DFT results

Compound & Space group & System & Method & Remark & Result \\
\hline
Ta(NH2)Cl4* dissociation to Ta(NH)Cl4* + H* over ε-TaN(10-11) with N termination & - & - & rev-vdW-DF2 & a lower path, on which other bonds change too, may exist; the barrier may be far too high, as the path may not begin at the reactant's lowest pose & d(N–H) at the transition state for the bond being cleaved 1.42 Å; ν_imag of the transition state (magnitude, slab frozen) 1414 cm⁻¹; total net Bader charge of the adsorbed species in the TS geometry -0.86 e; ΔZPE‡ (forward) -0.16 eV \\
hydroxylated α-Al2O3(0001), with 15.3 bridging OH per nm² & - & surface O atom (bonded to 2 Al, and to Si of the adsorbate; 0.1 Å above the adsorbate-free surface's top heavy atom; one of 2 alike) beside the adsorbed product of the step O-H* + O-SiHCl2* → (O)2SiHCl* + HCl (earlier: SiHCl3 binds at O-H and loses Cl as HCl), coverage 0.73 per nm² & r2SCAN+rVV10 & the product may have lower forms & shortest O–Al bond 1.82 Å; longest O–Al bond length 2.06 Å; surface–adsorbate O–Si bond length 1.62 Å \\
amorphous Ga2O3 & - & Ga atom (neighbours O at 1.90, 1.92, 1.95 and 1.98 Å; H at 1.57 Å; nearest metal Ga at 2.83 Å; 1.57 Å from the defect) at interstitial H (charge -1; as H on metal; nearest metals Ga at 1.6 Å, Ga at 2.3 Å, Ga at 2.6 Å, Ga at 2.7 Å and Ga at 3.1 Å) & DFT-r2SCAN & not checked against measurements; a learned potential made the glass; usually not the lowest form at this charge; includes a lasting rearrangement of the glass; without the cell's charged background, about 0.2 eV higher per unit of positive charge; with the core hole its sign may differ & initial-state ΔBE(Ga 1s) vs. the Ga mean in the defect-free film -0.28 eV; initial-state Ga 1s core-level binding energy shift relative to the same atom in the defect-free structure -0.22 eV \\
missing oxygen atom in amorphous In-Ga-Zn oxide with In, Ga and Zn in the atomic ratio 3:1:1 & - & realization no. 8 of the 168-atom cell & DD-PBE0 & a learned potential made the glass; not checked against measurements & effective long-range hopping barrier with the deepest site as energy zero, charge +2 1.55 eV \\
alpha-quartz SiO2 & No. 154 & V(Si), net magnetization 1 μB (q = -3), 0 μB (q = -4), metastable geometry for q = -3 & DFT-HSE06 & an unsure charge correction; such values missed their lab check & lattice relaxation energy in charge state -3, starting from the relaxed structure of charge state -4 0.98 eV; Huang-Rhys parameter for charge state -3, from the relaxed geometry of charge state -4 18; ħω_eff, charge state q = -3, along the -3/-4 configuration coordinate 42 meV; lattice relaxation energy in charge state -4, starting from the relaxed structure of charge state -3 1.36 eV; Huang-Rhys parameter for charge state -4, from the relaxed geometry of charge state -3 25; ħω_eff, charge state q = -4, along the -3/-4 configuration coordinate 47 meV \\
isolated system of one neutral silicon atom and one neutral bromine atom & - & Br → Si (at rest), vs. E_lab, classical scattering on the repulsive part of V(r), lowest state found & scalar-relativistic r2SCAN & not checked against measurements & −(1/N)(dE/dx)_n at E = 385 eV 540 eV Å²; −(1/N)(dE/dx)_n at E = 1154 eV 911 eV Å²; −(1/N)(dE/dx)_n at E = 3845 eV 1500 eV Å²; −(1/N)(dE/dx)_n at E = 11535 eV 2080 eV Å² \\
β-Si3N4 & P63/m & B on Si's site next to interstitial H, net spin 0 μB at charge 0 and 1 μB at charge -1, in a metastable form at charge 0 & DD-r2SCAN & a lower electronic state was found; one charge is never the lowest (negative U); the carrier changes its orbital on the way; one vibration describes it poorly; from an extrapolated curve; such barriers missed their lab check, and real ones can be far lower & non-radiative electron-capture barrier by Marcus theory, starting from charge state 0 0.28 eV; non-radiative hole-capture barrier by Marcus theory, starting from charge state -1 0.15 eV \\
CH3C(C)CHC(C)CH3* → CH3C(C)CHC(C)CH2* + H* on Ru(0001) & - & - & RPBE//rev-vdW-DF2 & not checked against measurements & energy of reaction with all species adsorbed separately 0.34 eV \\
triclinic IrTe2 & No. 2 & r2SCAN-relaxed structure, a < b < c & LAK & without dispersion, so weakly bound layers or chains may lie too far apart & constant-mean-free-path ρλ (harmonic mean over the three principal axes) 29.2 ×10⁻¹⁶ Ω m² \\
4H-SiC(0001), with one H on each top Si atom & - & HfCl4 adsorbed, 0.98 nm² cell, gas at 10 Pa & transition-state theory on rev-vdW-DF2//r2SCAN+rVV10 & not checked against measurements; on the hexagonally stacked one of this polytype's two terraces & lg θeq for molecular adsorption at 250 °C, with no reactions considered -10.1 \\
polar orthorhombic HfO2 & No. 29 & Cu(Hf) & DFT-r2SCAN & the spin is unsure & local magnetic moment on the Cu atom in charge state +4, within its PAW sphere 0.13 Bohr magnetons; local magnetic moment on the Cu atom in charge state +1, within its PAW sphere 0.91 Bohr magnetons; local magnetic moment on the Cu atom in charge state -1, within its PAW sphere 0.92 Bohr magnetons; local magnetic moment on the Cu atom in charge state -2, within its PAW sphere 0.68 Bohr magnetons \\
rhombohedral ZnInGaO4 & No. 160 & Li(Ga), ordered cell, q = -2, no phonon-electron scattering, isotropic average & PBEsol (partly with r2SCAN force constants) + T-matrix and Boltzmann transport & the same calculation in r2SCAN missed its lab check on dopants that give free carriers; the defect's scattering is probably a little low; the real, disordered material conducts heat much less well & defect concentration for a 10% reduction in lattice thermal conductivity at 300 K 6.2e+19 cm⁻³ \\
bare Mo(110) & - & Mo(CO)6 adsorbed, 1.12 nm² cell & r2SCAN+rVV10 & the adsorbed molecule has a nearly broken bond & adsorption-induced change in cell dipole moment, positive with the positive end outward -0.23 e Å; ΔΦ 0.32 eV; shift in the adsorption energy due to zero-point vibrations -0.10 eV; adsorption entropy ΔS_ads at 250 °C and 1 bar, harmonic approximation -230 J/(mol K) \\
Cl atom transfer from adsorbed SiClF3 to the Si-terminated Mo5Si3(110) surface, leaving SiF3* & - & - & optB88-vdW//rev-vdW-DF2 & the same calculation in rev-vdW-DF2 missed its lab check & intrinsic activation energy of the surface step, from the adsorbed reactant 0.54 eV; ETS relative to the gas-phase reactant 0.18 eV \\
isolated system of one neutral yttrium atom and one neutral platinum atom & - & lowest electronic state found, relative to the separated-atom limit & scalar-relativistic ωB97M-V & not checked against measurements; lacks spin-orbit coupling, which matters here & interaction energy at a separation of 1.8 Å 0.348 eV; interaction energy at a separation of 2 Å -3.220 eV \\
clean Cu(111) & - & ordered monolayer of the amine C8H19N (R-NH2 → RNH2*, R = octyl), molecules packed at 5.21 per nm², 2 to a cell & rev-vdW-DF2 & not checked against measurements; not every molecule is bonded to the surface & per-molecule reaction energy ΔEr (from the uncoated surface and gaseous reactant, ΔEr < 0 favorable) -1.16 eV; ΔE_rxn per unit area (vs uncoated surface + gas, negative if exothermic) -6.1 eV/nm² \\
cubic GaSb & No. 216 & 1/6[11-2](111) slip, glide set, n = 10×10²⁰ cm⁻³ & HSE06 on r2SCAN geometries & not checked against measurements; the cell has little or no gap & unstable stacking fault energy γ_usf with relaxation only normal to the slip plane 1121 mJ/m²; generalized stacking fault energy (GSFE) at the end of the slip path, relaxed only normal to the fault plane 35.0 mJ/m² \\
bare AlN(10-10) surface & - & surface Al atom (bonded to 3 N, and to O of the adsorbate; 0.1 Å below the adsorbate-free surface's top heavy atom) beside intact adsorbed H2O2, at a coverage of 1.08/nm² & r2SCAN ΔSCF on r2SCAN+rVV10 geometries & its lab check passed, but had no case like this; its calibration, in a metal, may not carry over; at best metastable, as a reacted form is lower & Al 2p3/2 core-electron binding energy (CEBE) from the adsorbate-free substrate's vacuum level on a scale anchored to one measured line 78.09 eV \\
Sc2AlSi2 & P4/mbm & r2SCAN structure & DFT-r2SCAN & - & areal ballistic conductance for transport normal to the (001) plane 0.361 ×10¹⁵ S/m²; areal ballistic conductance for transport normal to the (100) plane 0.342 ×10¹⁵ S/m²; areal ballistic conductance for transport normal to the (110) plane 0.319 ×10¹⁵ S/m²; areal ballistic conductance for transport normal to the (101) plane 0.347 ×10¹⁵ S/m²; areal ballistic conductance for transport normal to the (111) plane 0.343 ×10¹⁵ S/m² \\
pristine Cu(111) compared to a-SiO2 with a surface OH density of 4.1 per nm² & - & initial uptake of HfCl4 after the inhibitor 1,2,4-triazole (100 Pa; a full layer wherever it stays), precursor partial pressure 10 Pa & transition-state theory on r2SCAN+rVV10 (no better than guessing on published processes) & this method missed its lab check on sticking probabilities; first steps on ideal surfaces, not a film's selectivity; one patch of a glass that a learned potential made; the limits are for a further step that takes 1 s or no time; the slab has a lower form; this approach missed its lab check on selectivity; uptake on Cu(111) is rough & lower limit of log10 r_uptake(Cu(111)) − log10 r_uptake(SiO2) at 350 °C -1.3; upper limit of log10(R_Cu(111)/R_SiO2) for uptake at 350 °C 0.0 \\
electron-induced heterolytic cleavage PH(NH2) → P(NH2)⁺ + H⁻ in the gas phase & - & - & B2GP-PLYP-D3(BJ)//ωB97X-D3(BJ) & not checked against measurements; a structure keeps a stray imaginary mode & thermodynamic threshold energy at 0 K 10.10 eV \\
the aqueous equilibrium [Co(C4H5O6)(H2O)4]⁺ ⇌ [Co(C4H4O6)(H2O)3] + H2O + H⁺ & - & ligand, in any protonation state: L-tartrate & r2SCAN-D4/SMD//B3LYP-D4 with 12 explicit outer waters & the same calculation in ωB97M-V/SMD missed its lab check; the method's mean absolute error on like measurements is 2.6 log units & pK_a at 25 °C 0.3 \\
gas-phase dissociative electron attachment e⁻ + GeMe3(O2CH) → GeMe3⁻ + O2CH & - & - & ωB97M-V//ωB97X-D3(BJ) & not checked against measurements & thermodynamic threshold energy at 0 K 3.39 eV \\
gas-phase reaction [Y(NHMe)3]2 → 2 Y(NHMe)3 & - & - & ωB97M(2)//PBE0-D3(BJ) & not checked against measurements & dissociation enthalpy at 298 K 252.1 kJ mol⁻¹ \\
reaction Rh(CH2CHCHCH2)(Cp)* + O* → Rh(CH2CHCHCH2)* + cyclo[CH(O)CHCHCHCH]* on Rh(111) & - & - & harmonic transition-state theory on r2SCAN+rVV10//rev-vdW-DF2 & the same calculation in rev-vdW-DF2 missed its lab check on barriers; a lower path, on which other bonds change too, may exist; only an estimate, as no saddle converged; the slab's lower magnetic state isn't used & log10 of the forward rate constant in site⁻¹ s⁻¹ at 200 °C and unit coverages -4.6; log10 of the forward rate constant in site⁻¹ s⁻¹ at 300 °C and unit coverages -1.6; log10 of the forward rate constant in site⁻¹ s⁻¹ at 400 °C and unit coverages 0.5; log10 of the reverse reaction rate per site in s⁻¹ at unit coverages and 300 °C 2.7 \\
outward migration of hydrogen at the Al/Ni-terminated (110) surface of NiAl & - & H coverage 1.4 nm⁻², lowest-energy subsurface site (depth ≤ 2.15 Å) → lowest-energy adsorption site, no tunneling correction & RPBE + harmonic transition-state theory on rescaled rev-vdW-DF2 geometries and vibrations & not checked against measurements & log₁₀(k/s⁻¹) at 200 °C 9.6; log₁₀(k/s⁻¹) at 300 °C 10.2; log₁₀(k/s⁻¹) at 400 °C 10.6 \\
GaN & - & Br(N), chemical potentials referenced to the elemental phases & rev-vdW-DF2 with HSE06 band edges & not converged with the cell's size; not checked against measurements & ΔHf (EF = E_VBM + Eg/2) 2.92 eV; preferred defect charge q with the electron chemical potential at mid-gap 2 e \\
the gas-phase reaction MoH2Cp2 + cyclo[OSiH2OSiH2OSiH2] → MoH(OSiH2OSiH2OSiH3)Cp2 & - & second reactant: a molecular model of a siloxane ring of three Si; surface modeled: silica & transition-state theory with Eckart tunneling on ωB97M-V//ωB97X-D3(BJ) & not checked against measurements; part of the path wasn't followed, so the barrier may be higher & common logarithm of the limiting high-pressure reaction probability per collision at 100 °C -33.7; common logarithm of the limiting high-pressure reaction probability per collision at 200 °C -27.7; common logarithm of the limiting high-pressure reaction probability per collision at 300 °C -23.8; common logarithm of the limiting high-pressure reaction probability per collision at 400 °C -21.1 \\
gas-phase reaction Sn(SiCl3)Cl3 → SnCl3 + SiCl3 & - & - & CCSD(T)//PBE0-D3(BJ) & - & BDE_298 257.8 kJ mol⁻¹ \\
Ge dangling bond back-bonded to three Ge atoms near the GeO2/Ge(001) interface & - & Ge side of interface 1, d = 0.8 Å & HISS & one site in one model; the same calculation in HSE06 failed its lab check on Si and SiC & U_eff = E(q+1) + E(q−1) − 2E(q) at q = 0 0.62 eV \\
reaction of [Pb(H2O)6]²⁺ with C3H3N2⁻ in water to give [Pb(C3H4N2)(OH)(H2O)2]⁺ and 3 H2O & - & ligand, in any protonation state: imidazole & r2SCAN-D4/SMD//B3LYP-D4 with 12 explicit outer waters & the same calculation in ωB97M-V/SMD missed its lab check; the method's mean absolute error on like measurements is 1.9 log units & binding constant expressed as log10 K at 25 °C 11.0 \\
orthorhombic CaNiGa2 & No. 63 & r²SCAN meta-GGA geometry, axes labelled b, c, a from longest to shortest & HSE06 + Boltzmann transport with a constant relaxation time & the same calculation in r2SCAN missed its lab check on Hall coefficients for a constant mean free path & ordinary RH (B ∥ a, B → 0, 295 K) -0.051 ×10⁻¹⁰ m³/C; ordinary Hall effect (OHE) coefficient in a weak b-axis magnetic field at 295 K (negative for electrons) 2.95 ×10⁻¹⁰ m³/C; ordinary weak-field Hall coefficient at 295 K with the field along the c axis (negative for electron-like carriers) 0.088 ×10⁻¹⁰ m³/C; direction-averaged ordinary low-field Hall coefficient RH at 295 K (negative for electrons) 0.995 ×10⁻¹⁰ m³/C \\